We ran r2SCAN+rVV10 on MeCHO adsorbed on Si(100)-(2×1), with one H on each dimer atom (coverage 0.85 per nm², intact) (remark: at best metastable, as a reacted form is lower in r2SCAN+rVV10) and found that its surface distortion energy is 0.01 eV, its adsorbate deformation energy is 0.01 eV, its adsorbate-surface interaction energy relative to the deformed fragments is -0.33 eV and its nonlocal vdW term of the adsorption energy is -0.18 eV. When HexSH adsorbed on dried amorphous SiO2, with strained, exposed Si and 1.4 free OH per nm² (coverage 0.69 per nm², intact) is calculated with r2SCAN+rVV10 (remark: one small patch, and a learned potential made the glass; the surface is metastable, as it has a lower form), the surface distortion energy is 0.82 eV, the adsorbate deformation energy is 0.13 eV, the adsorbate-surface interaction energy relative to the deformed fragments is -2.21 eV and the nonlocal vdW term of the adsorption energy is -0.53 eV. We ran r2SCAN+rVV10 on N₂ on amorphous Al₂O₃ with 7.2 OH/nm² (coverage 0.90 per nm², intact) (remark: one small patch, and a learned potential made the glass; the surface is metastable, as it has a lower form) and found that its surface distortion energy is 0.05 eV, its adsorbate deformation energy is 0.00 eV, its adsorbate-surface interaction energy relative to the deformed fragments is -0.27 eV, its nonlocal vdW term of the adsorption energy is -0.10 eV, its ΔZPE_ads is 0.04 eV and its harmonic wavenumber of the highest-frequency adsorbate mode is 2435 1/cm. We ran r2SCAN+rVV10 on butanal adsorbed on bare θ-TaN(0001), ending in Ta (coverage 1.12 per nm², intact) (remark: the surface is metastable, as it has a lower form) and found that its surface distortion energy is 0.17 eV, its adsorbate deformation energy is 2.86 eV, its adsorbate-surface interaction energy relative to the deformed fragments is -6.58 eV and its nonlocal vdW term of the adsorption energy is -0.49 eV.